Computed values

We ran DFT (r2SCAN) on Pb2In2S5 in C2/m and found that its electronic permittivity is 8.81, its lowest optical vibration is -44 cm⁻¹, its highest vibration at Γ, with the longitudinal shift is 293 cm⁻¹, its largest principal refractive index is 3.09 and its mean Born charge of In is 3.87 e. When YAgO2 in R-3m (temperature: 300) is calculated with DFT (r2SCAN), the lattice thermal conductivity along c at 300 K by the Boltzmann equation in r2SCAN is 19.76 W/(m K) and the ratio of the lattice thermal conductivity to the linear expansion at 300 K in r2SCAN is 4.45 MW/m. We ran a model fitted to full electron-phonon transport (PBEsol, on bands fitted to HSE06's, with spin-orbit coupling) on AgAl3As2Se2 in P-4m2 and found that its peak power factor with holes is 8 μW/(cm K²). When cinnabar-type mercury selenide is calculated with HSEsol, the computed band gap is 1.32 eV. Measurements on HgSe (F-43m) find a band gap of 0.0 eV (zero-gap material).